| compound | system | theory | remark | result |
|---|---|---|---|---|
| Ru(0001) with a (2×2) O adlayer at quarter-monolayer coverage in hcp hollows | band of the rock of CH3 bonded to Pt (mixed with the bend of CH bonded to two C and Pt; 5 modes per cell) at the reacting site after the step Pt(MeCp)Me3 → Pt(MeCp)Me2* + Me*, simulation cell of 1.0 nm² | DFT (PBEsol) | not checked against measurements; the product may have lower forms | infrared intensity (per cell, field normal to the surface) 5.2 km/mol |
| uncovered (110) face of molybdenum | band of the rock of CH3 bonded to C (mixed with the twist of CH2 bonded to C and Zn; the 5th highest in wavenumber of 5 such; one mode per cell) at the reacting site after the step ZnEt2 → ZnEt* + Et*, simulation cell of 1.1 nm² | r²SCAN+rVV10 | not checked against measurements; the product may have lower forms | infrared intensity (per cell, field normal to the surface) 0.2 km/mol |
| α-cristobalite SiO2(101) surface with 4.9 single silanol groups per nm² | band of the O-H stretch of hydrogen-bonded OH bonded to Hf and Si (one mode per cell) at the reacting site before the step O-HfCl3* + H → O-HfCl2* + HCl (earlier: HfCl4 binds at O-H and loses Cl as HCl), simulation cell of 1.6 nm² | DFT (PBEsol) | not checked against measurements; rough, from few k-points | infrared intensity (per cell, summed over both in-plane directions) 840 km/mol |
| 2×2 In0.5Ga0.5P(001) surface under H coverage | band of the P-P stretch of PH2 bonded to P (one mode per cell) at the reacting site after the step PH3(g) + H* → PH2* + H2(g) (at a surface P atom; with one H on each dimer), simulation cell of 1.3 nm² | DFT (PBEsol) | not checked against measurements; the product may have lower forms; rough, from few k-points | infrared intensity (per cell, summed over both in-plane directions) 2.3 km/mol |
| amorphous InGaZnO4 with 6.9 OH per nm² | band of the W-O stretch of O bonded to Ga and W (mixed with the Ga-O stretch of O bonded to Ga and W; one mode per cell) at the reacting site before the step O-WF5* + H2O → O-WF4(OH)* + HF (earlier: WF6 binds at O-H and loses F as HF), 1.2 nm² cell | r²SCAN+rVV10 | not checked against measurements; one small patch, and a learned potential made the glass | infrared intensity (per cell, field normal to the surface) 33 km/mol |
| bare wurtzite ZnO(10-10) | band of the Mo-O stretch of O bonded to Mo and Zn (one mode per cell) at the reacting site after the step MoO2Cl2 → MoO2Cl* + Cl*, simulation cell of 1.3 nm² | r²SCAN+rVV10 | not checked against measurements; the product may have lower forms | infrared intensity (per cell, field normal to the surface) 1.7 km/mol |
| Ge(100)-(2×1), with one H on each dimer atom | band of the rock of CH3 bonded to N (mixed with the rock of CH3 bonded to C; rock of CH2 bonded to C and N; the higher in wavenumber of 2 such; one mode per cell) at the reacting site after the step Ge-H* + Hf(NEtMe)4 → Ge-NEtMe* + HfH(NEtMe)3, 1.3 nm² cell | rev-vdW-DF2 | not checked against measurements; the product may have lower forms | infrared intensity (per cell, field normal to the surface) 0.0 km/mol |
| bare (-111) surface of monoclinic HfO2 | band of the symmetric Hf-F stretch of F bonded to two Hf (mixed with the Hf-F stretch of F bonded to Hf and Mo; one mode per cell) at the reacting site after the step MoF6 → MoF5* + F*, simulation cell of 1.3 nm² | DFT (PBEsol) | not checked against measurements; other bonds also changed, which the equation doesn't show; the product may have lower forms; less sure, as it couples to atoms that were held | infrared intensity (per cell, field normal to the surface) 14 km/mol |
| β-Si3N4(0001) with 6.0 NH2/nm² and 6.0 NH/nm² | band of the Si-N stretch of NH2 bonded to Si (one mode per cell) at the reacting site after the step N-H* + SiMe2(NMe2)2 → N-SiMe(NMe2)2* + CH4, simulation cell of 1.5 nm² | rev-vdW-DF2 | not checked against measurements; the product may have lower forms | infrared intensity (per cell, field normal to the surface) 9.8 km/mol |
| hydroxylated (0001) surface of α-Al2O3 at a bridging OH coverage of 15.3 nm⁻² | band of the Al-O stretch of OH bonded to two Al (5 modes per cell) at the reacting site before the step O-H* + O-HfCl3* → (O)2HfCl2* + HCl (earlier: HfCl4 binds at O-H and loses Cl as HCl), simulation cell of 1.4 nm² | DFT (PBEsol) | not checked against measurements; less sure, as it couples to atoms that were held | infrared intensity (per cell, field normal to the surface) 18 km/mol |
| AlN(10-10) slab with a single H adsorbed on every top-layer N and a single NH2 on every top-layer Al | band of the wag of NH2 bonded to Al (mixed with the rock of NH2 bonded to Al; the higher in wavenumber of 2 such; one mode per cell) at the reacting site after the step N-H* + HfCl4 → N-HfCl3* + HCl, simulation cell of 0.9 nm² | r²SCAN+rVV10 | not checked against measurements; noisy force constants; the product may have lower forms | infrared intensity (per cell, field normal to the surface) 2.0 km/mol |
| hydroxylated h-La2O3(0001) (10.0 OH nm⁻²) | band of the bend of OH bonded to three La (mixed with the bend of OH bonded to Hf and two La; the 2nd highest in wavenumber of 3 such; 2 modes per cell) at the reacting site after the step O-H* + HfCl4 → O-HfCl3* + HCl, simulation cell of 1.2 nm² | DFT (PBEsol) | not checked against measurements; one of several forms of this termination; the product may have lower forms | infrared intensity (per cell, field normal to the surface) 2.1 km/mol |